Calculated properties

* Ba2SrHg3 (P-3m1, No. 164): DFT-LDA (remark: doubtful: it includes the strain energy of another functional's geometry) mixing energy relative to SrHg and BaHg in the Pm-3m structure 4.567 meV atom⁻¹